Calculations on the reaction hexyne → C6H9* + H* (by C-H scission; hexyne = 3-hexyne) on bare tungsten(110) (1.13 nm² surface unit cell) with rev-vdW-DF2//r²SCAN+rVV10 (remark: r2SCAN+rVV10 missed its lab check on barriers) yield an activation energy from the adsorbed state of 0.49 eV and an energy of the transition state with respect to the separated reactants of -3.99 eV.
Calculations on the second transition state in the aqueous cleavage of the Si-N bond of Si(OH)2-NH in the ring Si(OH)2NH(SiH2NH) (a cluster model of silicon nitride) by water (3 further explicit waters, in pure water, associative path; at this point: Si-N breaks and 3 H transfers) with B3LYP-D4/C-PCM yield a length of the Si–N bond to the leaving group of 2.343 Å and a magnitude of the imaginary frequency ν‡ of 146 cm-1.
With transition-state theory on optB88-vdW//r²SCAN+rVV10, we obtain for bis(dimethylamino)dimethylsilane adsorbed on amorphous MoO3 with 4.1 OH per nm² (a model of molybdenum's native oxide) (1.46 nm² cell, gas at 10 Pa) (remark: not checked against measurements; an electron probably moves on adsorption; one patch of a glass that a learned potential made; the adsorbed molecule is an ion) a base-10 logarithm of the equilibrium fractional coverage of the intact adsorbate at 250 °C, without reactions of -1.9.
With ωB97M-V/SMD//B3LYP-D4, we obtain for the aqueous cleavage of the Si-O bond of Si(OH)3-OSi(OH)3 (a cluster model of SiO2) by HF2⁻ (1 further explicit water, etchant at 1 mol/L, associative path) (remark: this method missed its lab check; the change with temperature is unreliable; with so few waters the separated reactants lie too high, so the etchant seems too reactive) a Gibbs energy of activation at 80 °C taken as the largest increase from the reactants or any preceding minimum of 39.2 kJ mol⁻¹ and a lg(k/s⁻¹) per bond from Eyring theory at 80 °C and c(etchant) = 1 mol/L of 7.1.
Calculations on the reaction MoOCl4 → MoOCl3* + Cl* at a full inhibitor layer of acetic acid (bound by AcOH → C2H3O* + O* + ½ H2; 3.9 per nm²) on bare Mo(110) (1.54 nm² cell) with r²SCAN+rVV10 (remark: not checked against measurements; from a constrained structure, not a true saddle) yield an energy of the transition state with respect to the separated reactants of -2.22 eV.
Calculations on rutile TiO2 with 2 Ga for Ti and 1 O vacancy in 24 formula units (lowest arrangement found, stress-free, space group Amm2, the ideal rutile cell's axes a ≤ b, single domain at 0 K and fixed strain) with r²SCAN+rVV10 with PBEsol's Born charges and ε∞ (remark: this method missed its lab check; undoped rutile TiO2 comes out much too soft) yield an effective dielectric constant along the c axis over a ±1 MV/cm field range of 245, an induced polarisation along the c axis at 1 MV/cm of 21.62 μC/cm² and a stored energy density U under an electric field of 1 MV/cm along c of 8.91 J/cm³.
Calculations on B on Si's site next to interstitial C in 4H-SiC in P63mc (4H polytype, charge -1, on the Si site with 4 C at 1.88 to 1.89 Å, atom: B with 3 C at 1.48 to 1.61 Å, part of the defect) with DFT-r2SCAN yield a ground-state Bader charge of B of 1.88 e.
With transition-state theory on r²SCAN+rVV10, we obtain for the reaction O-SnMe(NMe2)2* + H2O → O-SnMe(NMe2)(OH)* + HNMe2 (co-reactant's ligand exchange; following O-H* + SnMe(NMe2)3 → O-SnMe(NMe2)2* + HNMe2; the grafted Sn is bonded to two O of the surface) on amorphous InGaZnO4 with an areal OH density of 6.9 groups/nm² (surface cell area 1.16 nm²) (remark: this method missed its lab check on barriers; a higher saddle may lie on the way; one patch of a glass that a learned potential made) a log₁₀ of the rate of crossing the barrier from the gas, per free site, in s⁻¹, at p = 1 Torr and T = 300 °C of 4.7, a log₁₀ of the rate of crossing the barrier from the gas, per free site, in s⁻¹, at p = 1 Torr and T = 400 °C of 4.3, a base-10 logarithm of the rate constant (s⁻¹) at 100 °C, with the adsorbed state as the initial state of 5.1, a base-10 logarithm of the rate constant (s⁻¹) at 200 °C, with the adsorbed state as the initial state of 6.5, a base-10 logarithm of the rate constant (s⁻¹) at 300 °C, with the adsorbed state as the initial state of 7.5 and a base-10 logarithm of the rate constant (s⁻¹) at 400 °C, with the adsorbed state as the initial state of 8.1.
With RPBE, we obtain for the W2N (fcc metal with ordered N in half of its octahedral holes)(001) / fcc Ir(111) junction (listed from the bottom up, matched at 5:15 surface cells, strained by up to 2.1%, each crystal's close-packed rows turned from the last one's by 4°) (remark: the same calculation in r2SCAN missed its lab check; an idealized interface; a lower structure may exist) a work of adhesion (W_adh) between the lower W2N slab and the upper iridium slab of 3.70 J m-2.
With DFT-r2SCAN, we obtain for an Si atom inserted into amorphous Ti42Si8N50 (relaxed from the largest voids, site-averaged) (remark: this method missed its lab check; a learned potential made the glass; other atoms move most in some hops; the glass settled further at some sites; single hops understate the barrier to diffusion) a minimum migration energy for one hop of 1.10 eV and a transition-state solution energy for the easiest hop, relative to bulk silicon of 1.54 eV.
Calculations on Bi_Zr in ordered Hf0.5Zr0.5O2 in P21 (ordered alloy) with r²SCAN with HSE06 band edges (remark: spin-orbit coupling matters here, and is left out; the host's gap may be too narrow; this method missed its lab check) yield a (+/-) transition level above the valence band of 1.92 eV and a (+/-) transition level below the conduction band of 3.79 eV.
Calculations on a near-interface hydrogen interstitial in SiO2/4H-SiC(1-100) (site in a-SiO2 at 0.9 Å from interface no. 1, coordinated by 1 O in the +1 state and by 1 O in the -1 state) with DFT-HSE06 (remark: one site in one model; a metastable level; the H stays a proton, with its electrons on the stack's own atoms; this method missed its lab check) yield a thermodynamic transition level ε(+1/0) relative to the 4H-SiC valence band maximum of 1.71 eV, an energy of the 4H-SiC CBM above the +1/0 transition level of 1.42 eV, a (+1/0) charge transition level above the VBM of amorphous SiO2 of 3.88 eV, a thermodynamic transition level (+1/0), energy below the conduction band minimum of amorphous SiO2 of 3.59 eV, a thermodynamic transition level ε(0/-1) relative to the 4H-SiC valence band maximum of 1.66 eV and an energy of the 4H-SiC CBM above the 0/-1 transition level of 1.48 eV.
With r²SCAN+rVV10, we obtain for a C atom (bonded to 2 H and 2 C; C-C 1.53 Å; one of 2 alike) of gaseous cyclohexene (gas phase, single molecule) a shortest C–H bond length of 1.09 Å and a longest C–H bond of 1.10 Å.
Calculations on BMe3 adsorbed on bare NiSi(010), in the setting Pnma, whose b is the shortest axis (0.89 intact molecules per nm²) with r²SCAN+rVV10 (remark: the thin slab distorts; the surface is metastable, as it has a lower form) yield a largest change in C–H bond distance upon adsorption of 0.045 Å.
Calculations on AlCl3 adsorbed on α-cristobalite SiO2(101) with a mixed termination of 2.4 trimethylsiloxy and 2.4 OH nm⁻² (0.61 intact molecules per nm²) with CCSD(T)-corrected RPA+rSE//r²SCAN+rVV10 (remark: not checked against measurements; distant slab atoms move, so it may depend on the cell's size; one of several forms of this termination; counts from the monomer, though the vapour can be largely dimers) yield an adsorption energy E_ads (negative = exothermic) of -1.53 eV.
Calculations on the reaction Zr(THF)* + 4 F* → Zr vacancy + ZrF4(THF)(g) at a top Zr atom (originally bonded to 6 F) on (100) surface of β-ZrF4 (surface unit cell of 1.54 nm²) with HSE06-D3(BJ)//r²SCAN+rVV10 (remark: not checked against measurements) yield an etch product desorption energy of 3.67 eV.
Calculations on MgIn in P4/mmm with LAK (remark: not checked against measurements) yield a (ρ₀λ)_a, constant mean free path of 7.87 ×10⁻¹⁶ Ω m², a c-axis ρ₀λ figure of merit in the constant-mean-free-path approximation of 8.59 ×10⁻¹⁶ Ω m² and an orientation-averaged ρ₀λ figure of merit in the constant-mean-free-path approximation of 8.10 ×10⁻¹⁶ Ω m².
With r²SCAN ΔSCF on r²SCAN+rVV10 geometries, we obtain for a surface Si atom (bonded to 2 Co and 2 Si, and to C of the adsorbate; level with the adsorbate-free surface's top heavy atom; one of 2 alike) beside intact adsorbed CF on bare CoSi2(111), ending in a Si-Co-Si trilayer (coverage 0.91 per nm²) (remark: its lab check passed, but had no case like this; at best metastable, as a reacted form is lower; a bond of the surface opens) a Si 2p3/2 binding energy (referenced to the Fermi level, calibrated to one measured line) of 98.97 eV, an EB(Si 2p3/2) − EB(substrate Si 2p3/2) of -0.42 eV, a Si 2p3/2 CLS in the initial-state approximation, relative to the substrate peak of -0.19 eV and a screening component of the substrate-referenced silicon 2p3/2 binding-energy shift of -0.23 eV.
With DFT-PBEsol, we obtain for polar orthorhombic (Pca21) HfO2 with Y on 6.25% of the cation sites and compensating vacancies on 1.56% of the O sites, with the dopants filling adjacent cation planes in turn, normal to the polar phase's b axis (stress-free, Hf30Y2O63 cell) a cell parameter a of 5.243 Å, a lattice constant b of 5.033 Å and a cell parameter c of 5.067 Å.
Calculations on substitutional N on the O site in a Mo(110)/monoclinic HfO2(010)/Mo(110) stack with 5.6 excess O atoms per nm² (in monoclinic HfO2, 9.9 Å from the outermost electrode layer at interface 1, site with 3 Hf nearest neighbours, areal density 9.4×10¹³ cm⁻²) with DFT-r2SCAN (remark: one site in one model) yield a stable charge state for EF at the electrode Fermi level of -1 e, a number of electrons the electrode gains from the defect, from Bader analysis of -0.37, a Bader charge on N of -1.67 e and a length of the shortest bond formed by the N atom, with Hf of 1.98 Å.
Calculations on absorbed moisture (a single H2O, molecular or as two -OH groups) in amorphous indium-gallium-zinc oxide with a metal atom ratio of 3:1:2 (at a site beside a void where it rests at charge 0 as two hydroxyls, with O bonded to Ga at 1.86 Å, Zn at 2.02 Å, and O bonded to In at 2.11 Å, In at 2.33 Å) with DD-PBE0 (remark: a learned potential made the glass; not checked against measurements, and a related check on crystals missed; one site in one model) yield an E(2 OH) − E(intact molecule) of -0.74 eV.
With DFT-HSE06, we obtain for Ca_In in cubic In2O3 (charge +1, spin 1, on the In site with 6 O at a mean 2.18 Å, about Ci symmetry, nucleus: Ca with 6 O at 2.28 to 2.37 Å, part of the defect, 2.37 Å from the atom with the most spin) (remark: a lower, rearranged state exists; the isotropic part lacks core polarization) a principal ⁴³Ca hyperfine value (smallest in size) of 1.90 MHz, a principal ⁴³Ca hyperfine value (middle in size) of 2.45 MHz and a principal ⁴³Ca hyperfine value (largest in size) of 2.57 MHz.
With DFT-PBEsol, we obtain for monoclinic (P21/c) Hf0.5Zr0.5O2 with Sb on 12.5% of the cation sites and compensating vacancies on 3.12% of the O sites (stress-free, one quasi-random Hf14Zr14Sb4O62 cell) a mean static k value at fixed strain of 22.5, a lowest principal static dielectric constant at constant strain of 18.4, an intermediate principal low-frequency dielectric constant at constant strain, ionic plus electronic of 22.6 and a largest principal static εr at constant strain of 26.5.
Calculations on AlH(CH3)I dissociation into AlHI and CH3 on the Al-terminated (110) surface of γ-TiAl with r²SCAN+rVV10//rev-vdW-DF2 (remark: the same calculation in rev-vdW-DF2 missed its lab check; the slab's lower magnetic state isn't used; the top lies below the separated reactants or products) yield an activation energy from the adsorbed reactant of 0.40 eV and a TS energy vs. gas-phase reactant of -1.70 eV.